1. O_i near the SiO₂/Si₀.₅Ge₀.₅(001) interface, Si₀.₅Ge₀.₅ coherently strained to Si, 1.0 Å into the Si0.5Ge0.5 from interface 2, bonded to 2 Si at charge 0, Fermi level at the VBM of Si0.5Ge0.5, against O2 molecules: HISS (remark: one site in one model; not converged with the cell's size; not checked against measurements) formation energy (charge 0) -4.05 eV
2. amorphous indium zinc oxide with an atomic In:Zn ratio of 1:2, O atom (bonded to 1 In and 3 Zn at 2.03 to 2.17 Å), pristine, quenched model 5: LAK on r2SCAN geometries (remark: such values missed their lab check; a learned potential made the glass; the sign means little, as η is near 1) quadrupole coupling C_Q of ¹⁷O 3.06 MHz
3. zinc-blende GaAs (F-43m), Si on As's site next to a vacancy of Ga, charge -1, spin 1/2, about Cs symmetry, nucleus: As with 4 Ga at 2.45 to 2.47 Å, 3.99 Å from the atom with the most spin, mean of 2 alike: DD-PBE0 on HSE06 geometries (remark: this charge is never the stable one; the isotropic part lacks core polarization) isotropic ⁷⁵As hyperfine coupling a 34.9 MHz, axial ⁷⁵As hyperfine coupling b (A∥ = a + 2b) 16.5 MHz
4. bare GaN(10-10), reaction ZnEt2 → ZnEt* + Et* (dissociative adsorption), cell area 0.99 nm²: r2SCAN+rVV10 highest occupied level of the slab (before the step, relative to vacuum) -5.87 eV, lowest unoccupied level of the slab (before the step, relative to vacuum) -3.95 eV, change in the cell's outward dipole (with the products adsorbed, from the surface before the step) 0.22 e Å
5. supported Mo_6 cluster on θ-TaN(0001) terminated by a complete NH layer at the next N positions: PBEsol (remark: an idealized termination; the same calculation in r2SCAN+rVV10 missed its lab check; reactions weren't searched for, so a lower one may exist) energy of a form that breaks surface bonds, relative to the lowest intact form -5.75 eV
6. HfZrO₄ (hafnium zirconate) (Pc), Si–Ta complex (Si_Hf–Ta_Hf), ordered alloy, ground-state structure in each charge state: r²SCAN (remark: not checked against measurements) relaxation volume (charge +1, Fermi level at the valence band top) -2.0 Å³, relaxation volume (charge +1, Fermi level at the conduction band bottom) 0.1 Å³, slope of the formation energy with tensile biaxial strain in the (001) plane (charge +1, Fermi level at the valence band top) -66 meV/%, slope of the formation energy with tensile strain under uniaxial stress along [100] (charge +1, Fermi level at the valence band top) -95 meV/%
7. third transition state in the aqueous cleavage of the Ge-O bond of Ge(OGeH₃)₂(OH)-OGeH₃ (a cluster model of GeO₂) by H₂O₂, with the O-O bond of H₂O₂ kept intact, 3 further explicit waters, etchant at 1 mol/L, associative path; at this point: Ge-O breaks: ωB97M-V/SMD//B3LYP-D4 intrinsic atomic orbital charge on the central Ge 1.75 e, intrinsic atomic orbital charge on the leaving O -0.89 e
8. the gas-phase oxidative addition Mo(EtCp)2 + CH3OH → MoH(CH3O)(EtCp)2: ωB97X-D3(BJ) activation entropy at 298 K and 1 bar (from separated reactants, triplet path) -173.0 J/(mol K), zero-point contribution to the activation enthalpy (from separated reactants, triplet path) -5.8 kJ/mol
9. the reaction cyclo[CH(O)CHCHCHCH]* → (Cp)* + O* on Rh(111) precovered with 9.9 O per nm², 1.01 nm² cell: rev-vdW-DF2 (remark: not checked against measurements; the layer rearranges into a higher form than its reference, and a lower one may exist; the search may have missed a lower arrangement of the layer) reaction energy (each species adsorbed separately) -0.44 eV
10. polar orthorhombic (Pca21) Hf0.5Zr0.5O2 with Mg on 6.25% of the cation sites and W on 6.25% of the cation sites, stress-free, one quasi-random Hf14Zr14Mg2W2O64 cell, uniform polarization reversal with oxygen crossing the cation planes, through Pbcm: PBEsol (remark: not checked against measurements) switching barrier 137.1 meV per formula unit, energy of the reversed state relative to the start, with the dopants left in place 2.4 meV per formula unit, spontaneous polarization (half the charge switched along c) 68.6 μC/cm²
11. reaction Al(C2H5)(dmap)* → Al(C2H5)* + dmap* on Al/Cu-terminated θ-CuAl2(101), dmap: 1-dimethylamino-2-propoxide: rev-vdW-DF2 (remark: this method missed its lab check) activation barrier from the adsorbed reactant 1.45 eV
12. tetragonal Al₂SbAs (P-4m2), substitutional Ta on the Al site, chemically ordered alloy: HSE06 (remark: a charge may not be stable) highest stable charge 2 e
13. orthorhombic Mo₂C (molybdenum hemicarbide) (Pbcn), V_Mo–Cl complex: r2SCAN+rVV10 on rescaled r2SCAN geometries (remark: not checked against measurements; the lowest interstitial has a host atom off its site, which may take a high barrier to reach; in the undisturbed crystal it would dissolve less, bind to vacancies more strongly and perhaps move faster) log10 of the vacancies per host atom needed to trap half of the Cl (100 °C) -55.9, log10 of the vacancies per host atom needed to trap half of the Cl (400 °C) -31.1, log10 of the vacancies per host atom needed to trap half of the Cl (800 °C) -19.6
14. β-Si3N4(10-10) with 4.5 NH2 and 4.5 NH per nm², etch step (*N)2Si(OH)2 + H2O(g) → (*N)Si(OH)3 + *NH (H2O breaking the Si-N back bond, with a neighbouring group of the surface as the proton's relay; once the site has reacted with 1 H2O), 1.32 nm² cell: transition-state theory on rev-vdW-DF2//r2SCAN+rVV10 (remark: r2SCAN+rVV10 missed its lab check on barriers) log10 of the rate of crossing the barrier in s⁻¹ (from the gas at 1 Torr, per free site, 25 °C) -18.4, log10 of the rate of crossing the barrier in s⁻¹ (from the gas at 1 Torr, per free site, 250 °C) -9.5, log10 of the rate of crossing the barrier in s⁻¹ (from the gas at 1 Torr, per free site, 600 °C) -4.7, log10 of the rate constant of crossing the barrier in s⁻¹ (from the adsorbed state, 25 °C) -18.0, log10 of the rate constant of crossing the barrier in s⁻¹ (from the adsorbed state, 250 °C) -5.0, log10 of the rate constant of crossing the barrier in s⁻¹ (from the adsorbed state, 600 °C) 1.9
15. a free-standing (10-10) film of 5 cation layers cut from hexagonal (P-3m1) La2O3, indexed on a 3.9 × 3.9 × 6.1 Å cell, bare: r2SCAN+rVV10 (remark: not checked against measurements; the k-mesh can miss a band edge) ionisation energy (face with the higher vacuum level) 4.96 eV, ionisation energy (face with the lower vacuum level) 4.93 eV, electron affinity (face with the higher vacuum level) 1.67 eV, electron affinity (face with the lower vacuum level) 1.64 eV, calculated band gap (counting any surface states) 3.3 eV
16. monoclinic hafnium dioxide (P2₁/c), Ba–Ta complex (Ba_Hf–Ta_Hf), charge -2, spin 1/2, about C1 symmetry, nucleus: Ta with 7 O at 1.94 to 2.35 Å, part of the defect and with the most spin: HSE06 net spin on the atom (in its Voronoi cell) 0.669 electrons, net s spin on the atom (in its PAW sphere) 0.081 electrons, net p spin on the atom (in its PAW sphere) 0.001 electrons, net d spin on the atom (in its PAW sphere) 0.658 electrons, net f spin on the atom (in its PAW sphere) 0.001 electrons
17. CuInP₂Se₆ monolayer, CuInP₂S₆ structure type, biaxial strain ε = +2%, zero polar displacement, lattice fixed to that of the polar phase: r²SCAN (remark: not checked against measurements) energy relative to the polar form 225.56 meV per 10-atom cell
18. SiO₂ on (1-100) 4H-SiC, Si atom (bonded to 2 O at 1.66 to 1.73 Å and 1 C at 1.99 Å; 2.7 Å from the defect's centre; 1.4 Å into the amorphous SiO2 from the interface) at interstitial C (charge -1; spin moment 1 μB; 0.9 Å into the 4H-SiC from the interface) in a stack: HSE06 ΔSCF (remark: atoms' shifts narrowly missed their lab check; one small model of the interface; the mean of any spin-split line; includes a wider rearrangement of the stack; atoms move off their sites; the frozen core made Si's shifts 12% too large in test molecules; includes this model's interface dipole) core-level Si 2p binding-energy shift (relative to the mean line inside the 4H-SiC without the defect) -1.47 eV
19. Mg+Ge co-substituted GaN in the zinc blende structure (cation site fractions: Mg 8.33%, Ge 8.33%), unstressed, disorder represented by a single Ga₄₀Mg₄Ge₄N₄₈ quasirandom cell: LDA (remark: not checked against measurements) lattice constant a 4.468 Å
20. 2H-WSe2 (P63/mmc) with O on 1% of the Se sites (3.2×10²⁰ cm⁻³), bulk layered crystal, periodic array of neutral dopants, at the undoped r2SCAN+rVV10 lattice, no spin-orbit coupling: TASK on r2SCAN+rVV10 geometries (remark: not checked against measurements) shift of the valence band edge on doping (aligned at the host's cores) 0.023 eV, spectral weight kept by the valence band edge 98 %, share of the valence band edge on O 0.7 %, shift of the conduction band edge on doping (aligned at the host's cores) 0.018 eV, spectral weight kept by the conduction band edge 97 %, share of the conduction band edge on O 0.2 %
21. alpha-stannous oxide (P4/nmm), H interstitial defect, charge +1, C1 but nearly Cs symmetry, local vibrational mode: the 3rd highest of 3, a bend or wag of H across its bond to O: PBEsol at r2SCAN's lattice (remark: the structure may be metastable in r2SCAN) harmonic wavenumber 774 cm-1
22. reaction Ru(PhEt)(chd)* → Ru(chd)* + PhEt* on Ru(0001) precovered with 3.8 NH per nm², 1.59 nm² cell, PhEt: ethylbenzene, chd: 1,3-cyclohexadiene: RPBE//rev-vdW-DF2 (remark: the clean surface's value is doubtful) energy of the transition state less that on the clean surface, both relative to the gas 0.31 eV
23. α-quartz SiO2 (P3221), As on Si's site next to C on O's site, in its lowest form at each charge: HSE06 (remark: not checked against measurements) lowest principal value of the elastic dipole (positive if it expands the crystal) (charge -1, Fermi level at the valence band top) -4.0 eV, middle principal value of the elastic dipole (positive if it expands the crystal) (charge -1, Fermi level at the valence band top) 4.9 eV, highest principal value of the elastic dipole (positive if it expands the crystal) (charge -1, Fermi level at the valence band top) 16.9 eV
24. adsorbate-free Ge(100) with buckled Ge-Ge dimers in a p(2×2) arrangement, C atom (in C6H18N3Zr; bonded to 3 H and N; C-N 1.45 Å; one of 5 alike) of the adsorbed product of the step Zr(NMe2)4 → Zr(NMe2)3* + NMe2*, coverage 0.78 × 10¹⁴ cm⁻²: r2SCAN ΔSCF on r2SCAN+rVV10 geometries (remark: not checked against measurements; the product may have lower forms) core-level C 1s binding-energy shift (relative to C bonded to 3 H and N in gaseous Zr(NMe2)4, a mean over 8 such atoms) 0.28 eV, initial-state part of the C 1s shift (relative to C bonded to 3 H and N in gaseous Zr(NMe2)4, a mean over 8 such atoms) 1.45 eV, final-state (screening) part of the C 1s shift (relative to C bonded to 3 H and N in gaseous Zr(NMe2)4, a mean over 8 such atoms) -1.17 eV
25. lone aluminum adatom at an A step on Al(111) whose edge has titanium in every second site: RPBE (remark: probably depends on the cell's size; the slab's magnetism may be an artefact; the added element's arrangement is assumed) energy at the step's foot relative to the terrace -0.718 eV
26. zero-bias MIM junction of FE ZrO₂(001) (Pca2_1) with W(110) on both sides, 8 cation planes thick, bcc W strained to fit the film, abrupt single-domain model, polarization counted from cubic fluorite, with 1/2 O removed for each outermost cation at its top interface, polarized toward the top interface: TASK on r2SCAN+rVV10 geometries (remark: the same calculation in HSE06 missed its lab check) electron barrier (interface that the polarization points away from) 1.82 eV, electron barrier (interface that the polarization points toward) 1.61 eV, hole barrier (interface that the polarization points away from) 3.31 eV, hole barrier (interface that the polarization points toward) 3.52 eV
27. MgO (magnesia), N–Na complex (N_O–Na_Mg), charge 0, spin 1, about C2v symmetry, nucleus: Mg with 5 O at 1.99 to 2.09 Å and 1 N at 2.19 Å, 2.19 Å from the atom with the most spin: HSE06 (remark: the isotropic part lacks core polarization) principal ²⁵Mg hyperfine value (smallest in size) -1.27 MHz, principal ²⁵Mg hyperfine value (middle in size) 1.58 MHz, principal ²⁵Mg hyperfine value (largest in size) 1.59 MHz
28. Al3Sc (Pm-3m), L12 structure, under a constant hydrostatic pressure of 8 GPa, in tension along [100], other stresses relaxed, stress and strain counted from the hydrostatic state: r²SCAN (remark: past the first instability in r2SCAN) volume change (at 32.5% tensile strain) 21.0 %, volume change (at 35% tensile strain) 22.4 %, volume change (at 37.5% tensile strain) 24.0 %, volume change (at 40% tensile strain) 25.9 %, volume change (at 42.5% tensile strain) 27.7 %, volume change (at 45% tensile strain) 29.6 %
29. Al₂O₃ (bulk) (R-3c), etch reaction 1/2 Al2O3(s) + 3 HCl(g) + CH3CN(g) → AlCl3(CH3CN)(g) + 1.5 H2O(g): HSE06-D3(BJ)//r2SCAN+rVV10 (remark: only r2SCAN+rVV10 has a lab check's verdict) overall reaction energy per atom removed 0.27 eV
30. bare Ni(111), ordered monolayer of the amine C4H11N (R-NH2 → RNH2*, R = butyl), 5.5 molecules per nm², 2 per cell: r2SCAN+rVV10 on rev-vdW-DF2 geometries (remark: not checked against measurements) reaction energy per molecule (from the uncoated surface and the gas, negative if favourable) -1.10 eV, work function of the uncoated surface 5.02 eV
31. Sc-doped tetragonal (P42/nmc) Hf₀.₂₅Zr₀.₇₅O₂ with Sc on 6.25% of cation sites and compensating vacancies on 1.56% of O sites, unstressed, disorder represented by a single Zr₂₃Hf₇Sc₂O₆₃ quasirandom cell: r2SCAN+rVV10 (remark: this method missed its lab check) energy relative to the polar Pca21 phase 19.5 meV per formula unit
32. amorphous indium gallium oxide with an atomic In:Ga ratio of 1:5, O atom (bonded to 3 Ga at 1.84 to 1.89 Å) (the 3rd highest in coupling of 3 such), pristine, quenched model 6: LAK on r2SCAN geometries (remark: such values missed their lab check; a learned potential made the glass) quadrupole coupling C_Q of ¹⁷O 4.94 MHz